{"compound": "BaAl4S7", "space_group": "Pmn21", "method": "HSE06", "calculated least direct gap [eV]": 4.36}
{"compound": "ZnSe2", "space_group": "P-421m", "method": "HSE06", "calculated least direct gap [eV]": 2.49, "calculated band gap with spin-orbit coupling [eV]": 2.02}
{"compound": "BaSrMgTeO6", "space_group": "F-43m", "method": "HSE06", "calculated least direct gap [eV]": 4.24, "calculated band gap with spin-orbit coupling [eV]": 4.24}
{"compound": "Ca2Si5N8", "space_group": "Cc", "method": "HSE06", "calculated least direct gap [eV]": 4.90}
{"compound": "Gd3CuO6", "space_group": "P-1", "method": "r²SCAN+U", "calculated least direct gap [eV]": 1.26}
{"compound": "CdAlAsSe", "space_group": "R3m", "method": "HSE06", "calculated least direct gap [eV]": 1.95}
{"compound": "MgGaAlS4", "space_group": "I-4", "method": "HSE06", "calculated least direct gap [eV]": 4.26}
{"compound": "wurtzite AlN", "space_group": "P63mc", "method": "HSE06", "calculated least direct gap [eV]": 5.65, "measured": "band gap = 6.02 eV"}
{"compound": "Sr4CoSbO8", "space_group": "Cmmm", "method": "HSE06", "calculated least direct gap [eV]": 3.19}
{"compound": "Na2AuBi", "space_group": "Cmcm", "method": "HSE06", "calculated least direct gap [eV]": 0.67, "calculated band gap with spin-orbit coupling [eV]": 0.41}
{"compound": "BaSr2Sb2O8", "space_group": "R-3m", "method": "HSE06", "calculated least direct gap [eV]": 4.45}
{"compound": "Ba3SrSb2O9", "space_group": "P-1", "method": "HSE06", "calculated least direct gap [eV]": 5.24, "calculated band gap with spin-orbit coupling [eV]": 5.13}
{"compound": "beta-Y2Si2O7", "method": "HSE06", "calculated least direct gap [eV]": 6.60}
{"compound": "CaCrP2O7", "space_group": "P-1", "method": "HSE06", "calculated least direct gap [eV]": 4.65, "density [g/cm³]": 3.23, "energy above competing phases [meV/atom]": 1}
{"compound": "Na2LiP3O9·4H2O", "space_group": "P-1", "method": "HSE06", "calculated least direct gap [eV]": 7.24}
{"compound": "zinc-blende GaP", "space_group": "F-43m", "method": "HSE06", "calculated least direct gap [eV]": 2.79, "measured": "smallest direct gap = 2.9 eV (0 K)"}